Q: What does r2SCAN+rVV10 give for antipolar orthorhombic ZrO2 (Pbca) with 12.5 cat.% La, 6.25 cat.% Ti and charge-compensating oxygen vacancies (3.12% of O sites) (stress-free, one quasi-random Zr26La4Ti2O62 cell)?
A: The effective coordination number of La is 7.2, the mean bond length of La is 2.439 Å, the effective coordination number of Zr is 6.5, the mean bond length of Zr is 2.141 Å, the effective coordination number of Ti is 4.8 and the mean bond length of Ti is 1.939 Å.

Q: What does r2SCAN+rVV10//rev-vdW-DF2 give for AlH2(CH3)(ads) → AlH(CH3)(ads) + H(ads) on IrAl(110) with mixed Al/Ir termination (remark: this method puts whole depositions too far uphill; a bond is so stretched that an adsorbate may be little more than its pieces)?
A: The reaction energy (each species adsorbed separately) is -0.18 eV.

Task: estimate the PBEsol (partly with r2SCAN force constants) + T-matrix and Boltzmann transport result for a F substitutional on C (F_C) in 4H-silicon carbide in P6_3mc, no. 186 (4H polytype, hexagonal (h) C site, charge +1, F relaxed off the site, no free-carrier scattering, 1e20 defects/cm³) (remark: the same calculation in r2SCAN missed its lab check on dopants that give free carriers; the defect's scattering is probably a little low; from a small supercell, whose images affect the defect strongly; rough, as an atom is too loosely held to be harmonic).
Answer: mean phonon-defect scattering rate (2 THz) 2.7 ns⁻¹, mean phonon-defect scattering rate (3 THz) 57 ns⁻¹, mean phonon-defect scattering rate (4 THz) 290 ns⁻¹, mean phonon-defect scattering rate (6 THz) 140 ns⁻¹, mean phonon-defect scattering rate (8 THz) 100 ns⁻¹ and mean phonon-defect scattering rate (12 THz) 100 ns⁻¹

Task: estimate the transition-state theory on rev-vdW-DF2//r2SCAN+rVV10 result for SiCl4 adsorbed on bare Si(100), with buckled dimers (p(2×2)) (1.18 nm² cell, gas at 10 Pa) (remark: this method missed its lab check on desorption).
Answer: log10 of the equilibrium fractional coverage by the intact molecule, ignoring reactions (250 °C) -8.3

Q: What does r2SCAN on r2SCAN+rVV10 geometries give for one H2O molecule in amorphous-phase Al2SiO5 (at one cell's lowest site, centred 1.87 Å from the nearest atom of the undisturbed glass, closest contact H to O 1.39 Å) (remark: not checked against measurements; a learned potential made the glass; for the intact gas, which may also react with the glass)?
A: The solution energy (from the free gas, negative if bound) is -1.27 eV.

Task: estimate the PBEsol result for rutile TiO2 with 2 Ga for Ti and 1 O vacancy in 16 formula units (lowest arrangement found, stress-free, space group Cm, the ideal rutile cell's axes a ≤ b) (remark: not checked against measurements; functionals disagree on how polar it is; the cell is polar, so this may be a frozen ferroelectric's response; undoped rutile TiO2 comes out much too soft; includes local shifts around the defects).
Answer: ionic polarization from formal charges 9.5 μC/cm²

Task: estimate the ωB97X-D3(BJ) result for gaseous PbF⁻ (triplet, anion of: lead monofluoride).
Answer: zero-point energy 0.025 eV and harmonic wavenumber 399 cm-1

Task: estimate the HSE06-D3(BJ)//r2SCAN+rVV10 result for the reaction Sn(tfac)2* + Htfac(g) → Sn(tfac)3* + H* (on O) (tfac = trifluoroacetylacetonate) at a top Sn atom (originally bonded to 5 O) on bare (110) surface of rutile SnO2 (1.29 nm² cell) (remark: not checked against measurements; a state may be metastable; crowded by its periodic images; sensitive to the slab's thickness).
Answer: reaction energy of the ligand's uptake -0.78 eV

Task: estimate the LAK on r2SCAN geometries result for an O atom (bonded to 2 In and 1 Ga at 1.85 to 2.17 Å) in amorphous In-Ga-Zn-O (In:Ga:Zn = 3:2:1) (defect-free, quenched sample 2) (remark: such values missed their lab check; a learned potential made the glass).
Answer: quadrupole coupling C_Q of ¹⁷O 4.72 MHz

Q: What does r2SCAN+rVV10 give for the etch step *Hf + *NH2 + HF(g) + NH3(g) → *Hf-F + NH3(g) + NH3(g) (HF turning NH2 into NH3, with NH3 as the proton's relay) on aminated monoclinic HfO2(001), with 3.8 bridging NH2 and 3.8 bridging OH per nm² (1.06 nm² cell) (remark: the surface is metastable, as it has a lower form)?
A: The N-Hf distance at the transition state (a bond that the reaction breaks, longer of two) is 2.50 Å and the lower bound on the transition state's imaginary frequency is 191 cm-1.

Q: What does DD-PBE0 on r2SCAN geometries give for interstitial Al in amorphous SrTiO3 (Fermi level at mid-gap) (remark: not checked against measurements; a learned potential made the glass)?
A: The most stable charge state is 3 e.

Q: What does rev-vdW-DF2 give for the formation of RhO* and chd* from RhO(chd)* on the Rh(211) facet (chd: 1,3-cyclohexadiene) (remark: this method puts whole depositions too far uphill)?
A: The reaction energy (each species adsorbed separately) is -0.60 eV.